EAM (force field) predicts that hexagonal Mg2Ni in P6_222 (+1.5% biaxial strain in the (10-10) plane) has an E_strain of 1.976 meV per atom and an average in-plane stress (tensile positive) of 1.072 GPa.
MACE-MPA-0 (machine-learned potential) gives Sc2GaAlO6 in P-6m2 (+1.2% uniaxial strain along [11-20]) an E_strain of 0.967 meV per atom and a uniaxial stress σ (positive in tension) of 2.322 GPa.
PBE+D3(BJ) gives Sb2Se2Te in R-3m (-0.5% uniaxial strain along [1-100]) an E_strain of 0.135 meV per atom and a uniaxial stress σ (positive in tension) of -0.296 GPa.
rev-vdW-DF2 predicts that copper(I) gallium oxide in Cmc2_1 (+1.5% biaxial strain in the (001) plane) has an E_strain of 3.109 meV per atom and an average in-plane stress (tensile positive) of 2.973 GPa.
MACE-MPA-0 (machine-learned potential) gives an atomically thin sheet of CdSn3O4 (+2% uniaxial strain in its plane, at right angles to a shortest lattice vector, other dimensions held) an E_strain of 2.589 meV per atom and a uniaxial stress (tension positive) of 1.042 N/m.
PET-OMAD-S (machine-learned potential) predicts that elemental iron in Fm-3m (-0.8% biaxial strain in the (001) plane) has an E_strain of 2.182 meV per atom and an average in-plane stress (tensile positive) of -4.516 GPa.
MACE-MPA-0 (machine-learned potential) gives Co2NiSi6 in I4/mmm (+2% uniaxial strain along [100]) an E_strain of 3.059 meV per atom and a uniaxial stress σ (positive in tension) of 3.740 GPa.
PET-OMat-S (machine-learned potential) predicts that ZnRuP2 in R3m (+2.4% biaxial strain in the (0001) plane, other dimensions held) has an E_strain of 14.21 meV per atom and an average in-plane stress (tensile positive) of 4.724 GPa.
MACE-MPA-0 (machine-learned potential) gives Fe3Rh3AsP2 in Pm (+2.25% uniaxial strain along [010]) an E_strain of 2.418 meV per atom and a uniaxial stress σ (positive in tension) of 2.720 GPa.
r²SCAN predicts that PbCdSeTe in R3m (+0.8% uniaxial strain along [0001]) has an E_strain of 0.276 meV per atom and a uniaxial stress σ (positive in tension) of 0.391 GPa.
MACE-MPA-0 (machine-learned potential) gives Ni2AuAlSb2 in R3m (-1.2% biaxial strain in the (0001) plane) an E_strain of 2.024 meV per atom and an average in-plane stress (tensile positive) of -1.495 GPa.
SevenNet-l3i5 (machine-learned potential) gives Ge3Sb2S3Te3 in Cm (+1.5% biaxial strain in the (100) plane, other dimensions held) an E_strain of 2.286 meV per atom and an average in-plane stress (tensile positive) of 0.816 GPa.
r2SCAN+rVV10 gives SnPtS4 in P2/m (+2% biaxial strain in the (100) plane) (remark: doubtful: it includes the strain energy of another functional's geometry) an E_strain of 13.94 meV per atom.
MACE-MPA-0 (machine-learned potential) gives cubic BaCl2 in Fm-3m (+1.5% uniaxial strain along [001]) an E_strain of 0.925 meV per atom and a uniaxial stress σ (positive in tension) of 0.579 GPa.
GGA-PBEsol gives Al2NP in P3m1 (+1.2% biaxial strain in the (10-10) plane) an E_strain of 2.840 meV per atom and an average in-plane stress (tensile positive) of 2.707 GPa.
PET-OMat-S (machine-learned potential) predicts that ordered Sn0.0625Si0.4375Ge0.5 in Pm (+2% biaxial strain in the (100) plane) has an E_strain of 7.465 meV per atom and an average in-plane stress (tensile positive) of 2.592 GPa.